diffusion Monte Carlo on cohesion (with LDA's fixed nodes) gives AlSiCN (#26) a DMC cohesive energy of 5.96 eV/atom. diffusion Monte Carlo on cohesion (with LDA's fixed nodes) predicts that Ba2CaSeO6 (#225) has a DMC cohesive energy of 4.86 eV/atom. diffusion Monte Carlo on cohesion (with LDA's fixed nodes) gives NaTeF5 (#57) a DMC cohesive energy of 3.53 eV/atom. diffusion Monte Carlo on cohesion (with LDA's fixed nodes) predicts that Sr2P2Se6 (P21/c) has a DMC cohesive energy of 3.68 eV/atom. diffusion Monte Carlo on cohesion (with LDA's fixed nodes) gives Ba2Ca2As2O (#139) a DMC cohesive energy of 4.23 eV/atom. diffusion Monte Carlo on cohesion (with LDA's fixed nodes) predicts that RbLiO (#62) has a DMC cohesive energy of 3.33 eV/atom. diffusion Monte Carlo on cohesion (with LDA's fixed nodes) predicts that Ca3N2 (#12) has a DMC cohesive energy of 3.86 eV/atom. diffusion Monte Carlo on cohesion (with LDA's fixed nodes) predicts that CaBPO5 (P3121) has a DMC cohesive energy of 6.05 eV/atom.